Task: estimate the GFN1-xTB (tight binding) result for CuAgCl2 in P-4m2 (remark: doubtful: the cell and its end members may not have kept one structure).
Answer: E_mix (ref. CuCl and AgCl, both F-43m) -11.08 meV per atom